Calculations on Na2LaBiSeS3 in Pm with LDA (remark: doubtful: it includes the strain energy of another functional's geometry) yield an energy of mixing from Na2LaBiS4 and Na2LaBiSe4 in the P2/m structure of 9.794 meV/atom.